Simulation summary

At the PBE+D3 level, monoclinic In₂GaSe₂S in Cm, #8 shows a theoretical E_gap of 0.59 eV.
At the GGA-PBE level, rhombohedral Ag₂Au₃Bi in R32, #155 shows a near-Fermi-level density of states (DOS, window half-width ≈ 0.4 eV) of 0.259 states/eV per atom and a ΔH_mix relative to Au₅Bi (R32) and Ag₅Bi (R32) of -24.76 meV atom⁻¹.
According to HSEsol, the (11-20) surface plane of trigonal LuCuNI in P3m1, #156 (7.4 Å film) has an electron affinity of 2.33 eV.
According to PBEsol+D3, 1T-tin diselenide in P-3m1, #164 has a theoretical E_gap of 0.15 eV. Measurements on it find a band gap of 1.02 eV.
At the rVV10 level, a neutral selenium antisite on the germanium site in rhombohedral GeSc₂Se₂Te₂ in R3m, #160 (28-atom cell) shows an average nearest-neighbor outward relaxation at the defect site of 0.248 Å and a greatest distance moved by any host atom of 0.272 Å.
At the LDA level, the (11-20) surface of Ti4InC2Sb in P-6m2 (6.4 Å film) (remark: doubtful: it includes the strain energy of another functional's geometry) shows a surface formation energy of 2.20 J m⁻².
At the GGA-PBEsol level, orthorhombic Sc₃CdAg₂Sn₃ in Amm2, #38 shows an average bond length from Cd to its 12 closest atoms of 3.119 Å.
At the r²SCAN level, ScAlO3 in Imma shows a formation energy from the elements of -3.54 eV/atom.
According to GGA-PBE, a neutral native lanthanum interstitial in trigonal La₂MgIn₉ in P-3m1, #164 (36-atom cell) has a near-Fermi-level density of states (DOS, window half-width ≈ 0.4 eV) of 0.538 states/eV per atom.
At the LDA level, the (100) surface plane of orthorhombic Sc₃CoC₄ in Immm, #71 (6.8 Å film) shows a surface formation energy of 2.52 J m⁻².
According to MACE-MPA-0 (machine-learned potential), PtPdSi2 in P21/m has a formation energy from the elements of -0.63 eV/atom.
At the r²SCAN level, the (111) surface plane of aluminum (11.5 Å film) shows an average nearest-neighbor distance ⟨d_NN⟩ of 2.825 Å, a film thickness measured between the outermost atomic centers of 9.341 Å and a minimum nearest-neighbour distance of 2.825 Å.
According to GGA-PBE, a neutral silicon-site vacancy (site 5 of 5) in monoclinic Si₅C₃Ge₂ in Cm, #8 (30-atom cell, from the pure elements) has an E_f of -0.10 eV.
At the GGA-PBE level, the (110) surface plane of orthorhombic lithium metasilicate in Cmc2₁, #36 (9.2 Å film) (remark: doubtful: it includes the strain energy of another functional's geometry) shows a surface formation energy of 1.50 J m⁻².
At the PBE+D3(BJ) level, sulfur-site chlorine (site 1 of 4) in trigonal Cd₃Zn₃S₄Se₂ in P3m1, #156 (1 in 12) shows a theoretical widest band gap in the vicinity of the Fermi level of 0.925 eV and a theoretical energy gap between occupied and unoccupied states of 0.000 eV.
At the GGA-PBE level, a neutral Al vacancy (next to 8 Al and 4 Mg) in MgAl2 in Cmcm (36-atom cell) shows an average nearest-neighbor outward relaxation at the defect site of -0.023 Å and a greatest distance moved by any host atom of 0.208 Å.